formula & system & functional & remark & result \\
\hline
Σ85 (760)[001] symmetric tilt grain boundary in fcc Ir & - & LAK + Landauer transport & the same calculation in r2SCAN missed its lab check; a lower structure may exist; the boundary changed form in its last relaxation & specific resistance 0.171 fΩ m²; mean electron reflection probability 25.4 %; Landauer conductance per area 1.483 ×10¹⁵ S/m² \\
Σ49 (853)[-111] symmetric tilt grain boundary in fcc Al & - & r2SCAN + Landauer transport & this method missed its lab check & specific resistance 0.369 fΩ m²; mean electron reflection probability 34.1 %; Landauer conductance per area 0.9255 ×10¹⁵ S/m² \\
the (11-25)[1-100] symmetric tilt grain boundary in hcp Os & - & PBEsol + SOC + Landauer transport & the same calculation in r2SCAN missed its lab check & specific resistance 0.909 fΩ m²; mean electron reflection probability 56.4 %; Landauer conductance per area 0.6206 ×10¹⁵ S/m² \\
the Σ29 (423)[11-2] symmetric tilt grain boundary in CsCl-type NiAl & - & LAK + Landauer transport & the same calculation in r2SCAN missed its lab check on pure metals' clean boundaries & specific resistance 0.546 fΩ m²; mean electron reflection probability 36.6 %; Landauer conductance per area 0.6701 ×10¹⁵ S/m² \\
twin boundary in MoP (WC-type, twin plane (22-45)) & - & PBEsol + Landauer transport & the same calculation in r2SCAN missed its lab check on pure metals' clean boundaries & specific resistance 1.88 fΩ m²; mean electron reflection probability 57.8 %; Landauer conductance per area 0.3073 ×10¹⁵ S/m² \\
7.9 Si atoms per nm² between two CsCl-type RuAl(110) crystals & stack order bottom → top, close-packed rows ∥ & LAK + Landauer transport & the same calculation in r2SCAN missed its lab check on sharp joins of pure metals; an idealized interface & specific resistance 1.69 fΩ m²; mean electron reflection probability 69.6 %; Landauer conductance per area 0.4122 ×10¹⁵ S/m² \\
Σ37 (750)[001] symmetric tilt grain boundary in fcc Cu & - & LAK + Landauer transport & the same calculation in r2SCAN missed its lab check & specific resistance 0.0964 fΩ m²; mean electron reflection probability 10.1 %; Landauer conductance per area 1.048 ×10¹⁵ S/m² \\
the fcc Cu(111) / 3 atomic planes of N-terminated rock-salt TiN(111) / fcc Cu(111) junction & listed from the bottom up, matched at 13:9:13 surface cells, strained by up to 1%, each crystal's close-packed rows turned from the last one's by 14° then 14°, the two leads aligned & LAK + Landauer transport & the same calculation in r2SCAN missed its lab check on sharp joins of pure metals; an idealized interface & specific resistance 2.37 fΩ m²; mean electron reflection probability 72.5 %; Landauer conductance per area 0.3064 ×10¹⁵ S/m² \\
Σ5 (110)/(7-10)[001] asymmetric tilt grain boundary in bcc Mo & - & r2SCAN + Landauer transport & this method missed its lab check & specific resistance 1.06 fΩ m²; mean electron reflection probability (incident from the (110) grain) 54.4 %; mean electron reflection probability (incident from the (7-10) grain) 57.3 %; Landauer conductance per area 0.5268 ×10¹⁵ S/m² \\
hcp Ru(0001) on both sides of 3.5 B atoms per nm² & stack order bottom → top, close-packed rows ∥ & r2SCAN + Landauer transport & this method missed its lab check on sharp joins of pure metals; an idealized interface & specific resistance 0.395 fΩ m²; mean electron reflection probability 40.1 %; Landauer conductance per area 1.016 ×10¹⁵ S/m² \\
Σ5 (790)/(11 -3 0)[001] asymmetric tilt grain boundary in bcc W & - & LAK + Landauer transport & the same calculation in r2SCAN missed its lab check & specific resistance 1.76 fΩ m²; mean electron reflection probability (incident from the (790) grain) 54.8 %; mean electron reflection probability (incident from the (11 -3 0) grain) 58.4 %; Landauer conductance per area 0.3215 ×10¹⁵ S/m² \\
Σ3 (112)[1-10] symmetric tilt grain boundary (coherent twin) in bcc Ta & - & r2SCAN + Landauer transport & this method missed its lab check & specific resistance 0.356 fΩ m²; mean electron reflection probability 38.2 %; Landauer conductance per area 1.071 ×10¹⁵ S/m² \\
the Σ21 (4-21)[11-2] symmetric tilt grain boundary in L12 Al3Sc & - & LAK + Landauer transport & the same calculation in r2SCAN missed its lab check on pure metals' clean boundaries & specific resistance 1.60 fΩ m²; mean electron reflection probability 47.6 %; Landauer conductance per area 0.2982 ×10¹⁵ S/m² \\
the C11b WSi2(110) / about 10 Å of melt-quenched TaN / C11b WSi2(110) junction & the lowest in energy of 3 small samples, listed from the bottom up, close-packed rows parallel & LAK + Landauer transport & the same calculation in r2SCAN missed its lab check on sharp joins of pure metals; a learned potential made the glass; sensitive to the cell, as the crystal has few channels & specific resistance 19.4 fΩ m²; mean electron reflection probability 71.4 %; Landauer conductance per area 0.03674 ×10¹⁵ S/m² \\
N-terminated rock-salt TiN(111) / hcp Ru(0001) junction & from bottom to top, interface supercell of 7:9 surface cells, strain no more than 1.2%, close-packed rows 19° off those of the crystal before & PBEsol + Landauer transport & the same calculation in r2SCAN missed its lab check on sharp joins of pure metals; an idealized interface & specific resistance 1.12 fΩ m²; mean electron reflection probability (incident from the lower TiN) 58.1 %; mean electron reflection probability (incident from the upper Ru) 67.5 %; Landauer conductance per area 0.5586 ×10¹⁵ S/m² \\
the Ti-terminated rock-salt TiN(111) / fcc Rh(111) junction & listed from the bottom up, matched at 7:9 surface cells, strained by up to 0.9%, each crystal's close-packed rows turned from the last one's by 19° & r2SCAN + Landauer transport & this method missed its lab check on sharp joins of pure metals; an idealized interface & specific resistance 0.815 fΩ m²; mean electron reflection probability (incident from the lower TiN) 46.8 %; mean electron reflection probability (incident from the upper Rh) 68.1 %; Landauer conductance per area 0.7049 ×10¹⁵ S/m² \\
intrinsic stacking fault on (1 1 1) with displacement vector 1/6[1 1 -2] in fcc Rh & - & LAK + Landauer transport & the same calculation in r2SCAN missed its lab check & specific resistance 0.0967 fΩ m²; mean electron reflection probability 17.8 %; Landauer conductance per area 1.839 ×10¹⁵ S/m² \\
hcp Ru(0001) / C11b WSi2(110) junction & bottom-up layer order, 3:1 surface-cell ratio, up to 2% applied strain, close-packed rows parallel & PBEsol + SOC + Landauer transport & the same calculation in r2SCAN missed its lab check on sharp joins of pure metals; an idealized interface; sensitive to the cell, as the crystal has few channels & specific resistance 14.3 fΩ m²; mean electron reflection probability (incident from the lower Ru) 96.8 %; mean electron reflection probability (incident from the upper WSi2) 60.3 %; Landauer conductance per area 0.05510 ×10¹⁵ S/m² \\
Si-terminated fluorite CoSi2(111) / 7 atomic planes of N-terminated rock-salt TaN(111) / Si-terminated fluorite CoSi2(111) junction & bottom-to-top order, 9:13:9 commensurate interface supercell (surface cells per layer), max. strain 0.4%, layer-to-layer twist of close-packed rows 14°, then 14°, top and bottom electrodes aligned & LAK + Landauer transport & the same calculation in r2SCAN missed its lab check on sharp joins of pure metals; an idealized interface; may not be converged & specific resistance 9.58 fΩ m²; mean electron reflection probability 88.7 %; Landauer conductance per area 0.09256 ×10¹⁵ S/m² \\
Σ3 (22-1)/(001)[1-10] asymmetric tilt grain boundary in rock-salt TiC & - & r2SCAN + Landauer transport & this method missed its lab check on pure metals' clean boundaries & specific resistance 25.5 fΩ m²; mean electron reflection probability (incident from the (22-1) grain) 89.5 %; mean electron reflection probability (incident from the (001) grain) 88.5 %; Landauer conductance per area 0.03484 ×10¹⁵ S/m² \\
the Σ21 (4-21)[11-2] symmetric tilt grain boundary in fluorite NiSi2 & - & r2SCAN + Landauer transport & this method missed its lab check on pure metals' clean boundaries & specific resistance 3.38 fΩ m²; mean electron reflection probability 64.7 %; Landauer conductance per area 0.1918 ×10¹⁵ S/m² \\
Ti substituting for Si at the asymmetric 82° grain boundary (-1 3 -2)/(-1 0 1) in C54 TiSi2 & lowest arrangement found, 9.93 antisite atoms per nm², with a the shortest axis and c the longest & LAK + Landauer transport & the same calculation in r2SCAN missed its lab check on pure metals' clean boundaries; a lower structure may exist; may depend on the cell's size & specific resistance 3.33 fΩ m²; mean electron reflection probability (incident from the (-1 3 -2) grain) 67.7 %; mean electron reflection probability (incident from the (-1 0 1) grain) 68.5 %; Landauer conductance per area 0.2045 ×10¹⁵ S/m² \\
Σ19 (116)[1-10] symmetric tilt grain boundary in CsCl-type RhAl & - & PBEsol + Landauer transport & the same calculation in r2SCAN missed its lab check on pure metals' clean boundaries & specific resistance 2.26 fΩ m²; mean electron reflection probability 51.5 %; Landauer conductance per area 0.2280 ×10¹⁵ S/m² \\
the Σ11 (441)/(-2-25)[1-10] asymmetric tilt grain boundary in fcc Au & - & r2SCAN + Landauer transport & this method missed its lab check; a lower structure may exist; may depend on the cell's size & specific resistance 0.195 fΩ m²; mean electron reflection probability (incident from the (441) grain) 15.7 %; mean electron reflection probability (incident from the (-2-25) grain) 13.7 %; Landauer conductance per area 0.7538 ×10¹⁵ S/m² \\
the bcc Mo(110) / C2/m Al8Mo3(010) junction & listed from the bottom up, matched at 26:2 surface cells, strained by up to 1.5%, each crystal's close-packed rows turned from the last one's by 16° & LAK + Landauer transport & the same calculation in r2SCAN missed its lab check on sharp joins of pure metals; an idealized interface; sensitive to the cell, as the crystal has few channels & specific resistance 75.0 fΩ m²; mean electron reflection probability (incident from the lower Mo) 99.1 %; mean electron reflection probability (incident from the upper Al8Mo3) 45.4 %; Landauer conductance per area 0.009632 ×10¹⁵ S/m² \\
the hcp Ru(0001) / Pnma Ru2Si(010) junction & listed from the bottom up, matched at 12:2 surface cells, strained by up to 2.6%, each crystal's close-packed rows turned from the last one's by 5° & r2SCAN + Landauer transport & this method missed its lab check on sharp joins of pure metals; an idealized interface & specific resistance 1.13 fΩ m²; mean electron reflection probability (incident from the lower Ru) 70.6 %; mean electron reflection probability (incident from the upper Ru2Si) 40.4 %; Landauer conductance per area 0.4915 ×10¹⁵ S/m² \\
Ir/TiN/Ir trilayer of fcc Ir(111) and rock-salt TiN(001), the TiN being 2 atomic planes thick & layers given from bottom to top, coincidence supercell of 16:11:16 surface cells, strain ≤ 2.4%, close-packed directions rotated by 4° then 4° from one crystal to the next, leads in twin orientation & PBEsol + Landauer transport & the same calculation in r2SCAN missed its lab check on sharp joins of pure metals; an idealized interface & specific resistance 2.12 fΩ m²; mean electron reflection probability 80.4 %; Landauer conductance per area 0.3787 ×10¹⁵ S/m² \\
CsCl-type RuAl(110) / C54 TiSi2(001) junction & order: bottom to top, matched surface cells: 8:5, maximum strain: 1.1%, rotation of close-packed rows from the preceding crystal's: 24°, axis convention: a < b < c & r2SCAN + Landauer transport & this method missed its lab check on sharp joins of pure metals; an idealized interface; it has moments that may be an artifact & specific resistance 2.00 fΩ m²; mean electron reflection probability (incident from the lower RuAl) 77.7 %; mean electron reflection probability (incident from the upper TiSi2) 42.7 %; Landauer conductance per area 0.3013 ×10¹⁵ S/m² \\
(111)[1-10] symmetric tilt grain boundary in θ-CuAl2 & - & PBEsol + Landauer transport & the same calculation in r2SCAN missed its lab check on pure metals' clean boundaries; may include another fault beside the boundary; a lower structure may exist & specific resistance 0.788 fΩ m²; mean electron reflection probability 44.2 %; Landauer conductance per area 0.5605 ×10¹⁵ S/m² \\
the D023 Al3Zr(114) / 7.7 Cl atoms per nm² / D023 Al3Zr(114) junction & listed from the bottom up, close-packed rows parallel, the two leads twinned & PBEsol + Landauer transport & the same calculation in r2SCAN missed its lab check on sharp joins of pure metals; an idealized interface; a lower structure may exist & specific resistance 7.22 fΩ m²; mean electron reflection probability 73.6 %; Landauer conductance per area 0.1019 ×10¹⁵ S/m² \\